First-principles data

r2SCAN gives rhombohedral MoCa3O6 (R-3, No. 148) a Frohlich mass (hole) of 7.2 m_e and a Frohlich mass (electron) of 2.3 m_e.
r2SCAN gives cubic ordered ZnTe0.75Se0.25 (P-43m, No. 215) a Frohlich mass (hole) of 0.52 m_e and a Frohlich mass (electron) of 0.13 m_e.
r2SCAN gives Ta3N5 (Cmcm) a Frohlich mass (hole) of 0.60 m_e and a Frohlich mass (electron) of 0.63 m_e.
r2SCAN predicts that post-perovskite calcium tin oxide has a Frohlich mass (hole) of 5.4 m_e and a Frohlich mass (electron) of 0.36 m_e.
r2SCAN predicts that tetragonal AlGaAg2Se4 (I-4, No. 82) has a Frohlich mass (hole) of 0.59 m_e and a Frohlich mass (electron) of 0.14 m_e.
r2SCAN predicts that monoclinic Nd2LaNa3Te6 (C2/m, No. 12) has a Frohlich mass (hole) of 0.64 m_e and a Frohlich mass (electron) of 0.50 m_e.
r2SCAN predicts that orthorhombic CdCu2SiSe4 (Pmn21, No. 31) has a Frohlich mass (hole) of 0.71 m_e and a Frohlich mass (electron) of 0.12 m_e.
r2SCAN gives tetragonal CdHg2MgSe4 (I-42m, No. 121) a Frohlich mass (hole) of 0.51 m_e and a Frohlich mass (electron) of 0.075 m_e.
r2SCAN predicts that Ruddlesden-Popper barium orthostannate (I4/mmm, No. 139) has a Frohlich mass (hole) of 2.0 m_e and a Frohlich mass (electron) of 0.40 m_e.
r2SCAN gives cubic thorium(IV) phosphide (Th3P4) (I-43d, No. 220) a Frohlich mass (hole) of 0.83 m_e and a Frohlich mass (electron) of 0.31 m_e.
r2SCAN gives monoclinic ordered In0.5Ga1.5O3 (Cm, No. 8) a Frohlich mass (hole) of 3.5 m_e and a Frohlich mass (electron) of 0.25 m_e.
r2SCAN gives ZnO2 (Pa-3) a Frohlich mass (hole) of 1.3 m_e and a Frohlich mass (electron) of 1.9 m_e.
r2SCAN gives α-silicon nitride a Frohlich mass (hole) of 3.2 m_e and a Frohlich mass (electron) of 0.80 m_e.
r2SCAN predicts that AlN (F-43m) has a Frohlich mass (hole) of 2.3 m_e and a Frohlich mass (electron) of 0.38 m_e.
r2SCAN gives TeO3 (R-3c) a Frohlich mass (hole) of 4.9 m_e and a Frohlich mass (electron) of 0.53 m_e.
r2SCAN gives wurtzite-derived Zn2PN3 a Frohlich mass (hole) of 0.93 m_e and a Frohlich mass (electron) of 0.34 m_e.
r2SCAN gives triclinic BaSi7P10 (P1, No. 1) a Frohlich mass (hole) of 1.7 m_e and a Frohlich mass (electron) of 0.43 m_e.
r2SCAN gives cubic ordered Cd0.25Zn0.75Te (P-43m, No. 215) a Frohlich mass (hole) of 0.54 m_e and a Frohlich mass (electron) of 0.11 m_e.
r2SCAN predicts that clinopyroxene zinc metasilicate has a Frohlich mass (hole) of 3.2 m_e and a Frohlich mass (electron) of 0.43 m_e.
r2SCAN gives Sr3Al4O9 (P-1) a Frohlich mass (hole) of 8.7 m_e and a Frohlich mass (electron) of 0.44 m_e.
r2SCAN gives stannite copper cadmium germanium sulfide a Frohlich mass (hole) of 0.86 m_e and a Frohlich mass (electron) of 0.14 m_e.
r2SCAN gives orthorhombic BeHgSe2 (Pna21, No. 33) a Frohlich mass (hole) of 0.65 m_e and a Frohlich mass (electron) of 0.15 m_e.
r2SCAN predicts that tetragonal ordered Mg0.25Cd0.75Te (I-42m, No. 121) has a Frohlich mass (hole) of 0.66 m_e and a Frohlich mass (electron) of 0.13 m_e.
r2SCAN predicts that orthorhombic dysprosium aluminate has a Frohlich mass (hole) of 2.2 m_e and a Frohlich mass (electron) of 1.8 m_e.
r2SCAN predicts that cubic ordered CdTe0.25Se0.75 (P-43m, No. 215) has a Frohlich mass (hole) of 0.63 m_e and a Frohlich mass (electron) of 0.092 m_e.
r2SCAN predicts that rhombohedral tricalcium diborate (Ca3(BO3)2) (R-3c, No. 167) has a Frohlich mass (hole) of 2.1 m_e and a Frohlich mass (electron) of 0.54 m_e.
r2SCAN predicts that hexagonal SnAgLa3Se7 (P63, No. 173) has a Frohlich mass (hole) of 0.74 m_e and a Frohlich mass (electron) of 0.85 m_e.
r2SCAN predicts that tetragonal lanthanum vanadate (LaVO4) (P4/nbm, No. 125) has a Frohlich mass (hole) of 3.7 m_e and a Frohlich mass (electron) of 1.3 m_e.
r2SCAN gives orthorhombic ZnSrBaP2 (Cmc21, No. 36) a Frohlich mass (hole) of 0.48 m_e and a Frohlich mass (electron) of 0.43 m_e.
r2SCAN gives cubic ordered In0.75Ga0.25P (P-43m, No. 215) a Frohlich mass (hole) of 0.52 m_e and a Frohlich mass (electron) of 0.091 m_e.
r2SCAN predicts that cubic ordered Ga0.875Al0.125Sb (F-43m, No. 216) has a Frohlich mass (hole) of 0.28 m_e and a Frohlich mass (electron) of 0.036 m_e.
r2SCAN predicts that hexagonal ordered W0.5Mo0.5Se2 (P-6m2, No. 187) has a Frohlich mass (hole) of 0.92 m_e and a Frohlich mass (electron) of 0.62 m_e.